Computed values

- hexagonal germanium dioxide, iron in an interstitial position: r2SCAN (remark: this charge state isn't settled) net atomic charge of Fe from Bader analysis, defect charge state -1 1.05 e
- gaseous WHEt5, name: pentaethylhydridotungsten: G0W0@ωB97X-D3(BJ)//ωB97X-D3(BJ) (remark: not checked against measurements) vertical ionization energy from occupied level 7 (counted from the HOMO, degenerate levels as one) 11.9 eV, vertical ionization energy from occupied level 8 (counted from the HOMO, degenerate levels as one) 12.3 eV, vertical ionization energy from occupied level 9 (counted from the HOMO, degenerate levels as one) 12.6 eV, vertical ionization energy from occupied level 10 (counted from the HOMO, degenerate levels as one) 12.9 eV, vertical ionization energy from occupied level 11 (counted from the HOMO, degenerate levels as one) 13.8 eV, vertical ionization energy from occupied level 12 (counted from the HOMO, degenerate levels as one) 14.1 eV
- bare Ti(0001) surface, ordered monolayer of the amine C10H6F17N (R-NH2 → RNH2*, R = 1H,1H,2H,2H-perfluorodecyl), 2.69 molecules per nm², 1 per cell: r²SCAN+rVV10 on rev-vdW-DF2 geometries (remark: this kind of calculation missed its lab check; r2SCAN+rVV10's magnetism here may be an artefact; such changes were mostly too negative; without spin, though the layer may be magnetic) WF shift vs. uncoated substrate -1.25 eV
- surface reaction Si<sub>2</sub>H<sub>6</sub>_ads → SiH<sub>3</sub>SiH<sub>2</sub>_ads + H_ads on Ru(10-15) with 8.9 × 10¹⁴ cm⁻² of preadsorbed O, 1.35 nm² cell: optB88-vdW//rev-vdW-DF2 (remark: the same calculation in rev-vdW-DF2 missed its lab check on clean surfaces' barriers; it may split as it lands; the search may have missed a lower arrangement of the layer; the barrier may be too low, as DFT didn't follow the whole path) energy barrier for the surface reaction from the adsorbed initial state 0.05 eV
- otherwise clean InAs(110) surface, reaction H* + H* → H2(g) (recombinative desorption) at two bonded surface atoms (In-H and As-H), 1.57 nm² cell: r²SCAN+rVV10 zero-point correction to the activation barrier -0.07 eV, ZPE contribution to the reaction energy, taken to the separated products -0.09 eV
- Ag_2/SiO<sub>2</sub>(101) (α-cristobalite, 2.4 OSiMe3 nm⁻², 2.4 OH nm⁻²), lowest form found, unreacted with the surface: r²SCAN+rVV10 (remark: this method missed its lab check; may include a change of the surface itself; an atom lies within the surface; the flat form isn't level) E<sub>f</sub>/atom, referenced to the bulk metal 1.74 eV, E<sub>b</sub>/n relative to isolated gas-phase atoms (positive = bound) 1.43 eV
- non-crystalline In–Ga–Zn oxide with [In]:[Ga]:[Zn] = 2:3:1, O atom (bonded to 1 In and 2 Ga; 2.53 Å from the defect) at an O vacancy (charge +2; the missing O was bonded to 2 In and 1 Ga; nearest metals In at 1.7 Å, Ga at 2.1 Å, In at 2.5 Å, Ga at 2.8 Å and Zn at 3.0 Å): HSE06 on r²SCAN geometries (remark: such values missed their lab check; a learned potential made the glass; includes a lasting rearrangement of the glass) nuclear quadrupole coupling constant C_Q of ¹⁷O 6.98 MHz
- N vacancy near the interface of Si<sub>3</sub>N<sub>4</sub> on polar Al<sub>0.25</sub>Ga<sub>0.75</sub>N surfaces, 1.5 Å into the amorphous Si3N4 from interface 1, the metal face, (0001), of Al0.25Ga0.75N against Si3N4, total charge +1, reaction: the N vacancy + H2 → 2 H on its cations: HISS + transition-state theory with a kT/h prefactor (remark: one path at one site in one model; the bonds that change differ from those named; not checked against measurements) base-10 logarithm of the zero-point-corrected forward rate in s⁻¹ at 125 °C 4.5, base-10 logarithm of the zero-point-corrected forward rate in s⁻¹ at 400 °C 8.1, log10(k<sub>rev</sub>/s⁻¹) with zero-point energy correction at 125 °C 0.2, log10(k<sub>rev</sub>/s⁻¹) with zero-point energy correction at 400 °C 5.6
- OsAl intermetallic (space group Pm-3m): PBEsol on rescaled r²SCAN geometries (remark: not checked against measurements) bulk ballistic G/A along [111] (T = 300 K) 1.39 ×10¹⁵ S/m²
- non-crystalline In–Ga–Zn oxide with [In]:[Ga]:[Zn] = 2:1:3, O atom (bonded to 1 Ga and 2 Zn; 1.83 Å from the defect) at interstitial H (charge +1; as a hydroxyl; nearest metals Zn at 2.3 Å, Zn at 2.5 Å, Zn at 2.5 Å, Zn at 2.6 Å and Ga at 2.8 Å): r2SCAN (remark: not checked against measurements; a learned potential made the glass; without the cell's charged background, about 0.2 eV higher per unit of positive charge; with the core hole its sign may differ) O 1s XPS binding energy shift (initial-state approximation) referenced to the mean of all O sites in the defect-free film -0.21 eV, O 1s binding energy shift in the initial-state approximation, relative to the same atom without the defect 0.23 eV
- Si(111)-2×2 with adatoms plus rest atoms, clean, surface Si atom (bonded to 3 Si, and to Al of the adsorbate; 1.0 Å below the adsorbate-free surface's top heavy atom; one of 2 alike) beside reacted AlMe3 (split into C2H6Al (on Si) and CH3 (on Si)), coverage 0.65 per nm²: PBEsol ΔSCF on r²SCAN+rVV10 geometries (remark: its lab check passed, but had no case like this; the real surface's full reconstruction is left out; other products may be lower) BE(Si 2p3/2) relative to E<sub>vac</sub> of the surface prior to adsorption (single-line experimental calibration) 103.65 eV, silicon 2p3/2 core-electron binding energy shift (ΔCEBE) from the same level in the substrate -0.58 eV
- rock-salt tantalum carbide (space group Fm-3m), zinc incorporated on the tantalum sublattice: r2SCAN (remark: not checked against measurements) dE_f/dε for biaxial strain in the (001) plane, tension positive 12 meV/%, strain derivative of the defect formation energy under uniaxial tension along [100] 5 meV/%
- MoO<sub>2</sub>Br<sub>2</sub>* + Si* → MoO<sub>2</sub>Br* + SiBr* on Si-terminated tetragonal MoSi<sub>2</sub>(112) with a Si precoverage of 16.9 per nm², 1.24 nm² cell: harmonic transition-state theory on optB88-vdW//rev-vdW-DF2 (remark: the same calculation in rev-vdW-DF2 missed its lab check on clean surfaces' barriers; the surface itself rearranges; the layer rearranges into a lower form than its reference; the layer has a lower arrangement that the search missed; may be too fast, as any rise to the separated fragments isn't counted) log10 of the forward rate constant in s⁻¹ at 200 °C, per site at unit coverages 7.6, log10 of the forward rate constant in s⁻¹ at 300 °C, per site at unit coverages 8.3, log10 of the forward rate constant in s⁻¹ at 400 °C, per site at unit coverages 8.8
- wurtzite aluminum nitride (space group P6<sub>3</sub>mc), antimony incorporated on the nitrogen sublattice, charge +3, spin 3/2, about C3v symmetry, nucleus: N with 4 Al at 1.87 to 1.93 Å, 2.93 Å from the atom with the most spin, mean of 3 alike: r²SCAN on HSE06 geometries (remark: the ground state is unsure) ¹⁴N quadrupole coupling constant e²qQ/h -0.49 MHz, spin-up minus spin-down electron count in the atom's Voronoi cell 0.142 electrons
- gas-phase addition Mo((CH3)3CN)2Cl2 + BCl3 → Mo(BCl2NC(CH3)3)((CH3)3CN)Cl3: ωB97X-D3(BJ) entropy of activation at 298 K with respect to the free reactants (singlet channel, 1 bar standard state) -210.3 J/(mol K), ZPE(TS) − ΣZPE(isolated reactants) for the singlet path 6.6 kJ/mol
- reaction Al(C2H5)2(EtCp)* → Al(C2H5)2* + (EtCp)* on Al-terminated NiAl(100): harmonic transition-state theory on optB88-vdW//rev-vdW-DF2 (remark: the same calculation in rev-vdW-DF2 missed its lab check on barriers) 300 °C reverse rate constant per site at unit coverages, log10(k/s⁻¹) 0.6, log10 of the reaction probability per gas-surface collision at 300 °C 0.0
- cubic lanthanum oxide (space group Ia-3), tantalum incorporated on the lanthanum sublattice, on the 24d site with 6 O neighbours at a mean 2.45 Å: HSE06 (remark: this charge state isn't settled) nearest-neighbor Ta-O distance (charge state +2) 1.98 Å, Ta dopant offset from the lattice site at q = +2 0.05 Å, nearest-neighbor Ta-O distance (charge state 0) 1.92 Å, Ta dopant offset from the lattice site at q = 0 0.80 Å
- cubic aluminum arsenide, beryllium–tellurium defect pair (Be<sub>Al</sub>–Te<sub>As</sub>), in its lowest form at each charge: HSE06 (remark: not checked against measurements) ΔE<sub>f</sub> (q = 0) at a hydrostatic volume change ΔV/V<sub>0</sub> = -1.5% -7 meV, ΔE<sub>f</sub> (q = 0) at a hydrostatic volume change ΔV/V<sub>0</sub> = +1.5% 5 meV, strain-induced change in formation energy of the defect in charge state 0, most favourable orientation, (001) biaxial strain of -2% -12 meV, strain-induced change in formation energy of the defect in charge state 0, most favourable orientation, (001) biaxial strain of +2% 6 meV, ΔE<sub>form</sub> (-1% strain, uniaxial stress ∥ [110], q = 0, most stable orientation) -4 meV, ΔE<sub>form</sub> (+1% strain, uniaxial stress ∥ [110], q = 0, most stable orientation) 0 meV
- a-InZnO (In:Zn = 5:1), O atom (bonded to 3 In and 1 Zn; 2.65 Å from the defect) at an O vacancy (charge +2; the missing O was bonded to 3 In and 1 Zn; nearest metals In at 2.2 Å, In at 2.3 Å, Zn at 2.7 Å, In at 2.7 Å and In at 3.4 Å): HSE06 on r²SCAN geometries (remark: such values missed their lab check; a learned potential made the glass) nuclear quadrupole coupling constant C_Q of ¹⁷O 2.03 MHz
- one O atom on free-standing monolayer h-BN with a four-atom hole (one N and its three neighbours) whose 6 rim atoms are replaced by O: r²SCAN+rVV10 (remark: the top is that of leaving the landing site, not of the opening itself; assumes that the spin changes freely; changing places with one of the sheet's atoms may be far easier) ΔZPE of the barrier for passing through the sheet, from the landing site -0.10 eV
- an extra Ni atom in amorphous sp²-bonded BN, charge +1, mean over cells' lowest sites: r2SCAN (remark: this method missed its lab check; the glass is a bond-switching model) minimum interatomic distance to Ni 1.93 Å
- H interstitial in 4:1:1 (In:Ga:Zn) amorphous In-Ga-Zn oxide, mean over 3 sites with 2 In + 1 Ga around the hydroxyl's O: HSE06 (remark: a learned potential made the glass; not checked against measurements) lowest single-hop barrier, charge +1, proton hopping to another O 0.74 eV
- a-GaZnO (Ga:Zn = 1:2), Zn atom (neighbours O at 1.96, 1.99, 2.04 and 2.17 Å; nearest metal Zn at 3.00 Å; 2.27 Å from the defect) at interstitial H (charge +1; as a hydroxyl; nearest metals Zn at 2.3 Å, Zn at 2.5 Å, Ga at 2.6 Å, Zn at 2.8 Å and Zn at 2.9 Å): r2SCAN (remark: such values missed their lab check; a learned potential made the glass) ⁶⁷Zn quadrupolar coupling constant C_Q 23.3 MHz, quadrupole asymmetry parameter η 0.40
- baddeleyite-type hafnium oxide, lanthanum–niobium defect pair (La<sub>Hf</sub>–Nb<sub>Hf</sub>), charge +1, spin 1/2, about C1 symmetry, nucleus: La with 7 O at 2.30 to 2.42 Å, part of the defect, 4.38 Å from the atom with the most spin: DD-PBE0 on HSE06 geometries (remark: the isotropic part lacks core polarization) A<sub>iso</sub>(¹³⁹La) 119 MHz, anisotropic ¹³⁹La hyperfine coupling constant b (A∥ = a + 2b) 39.0 MHz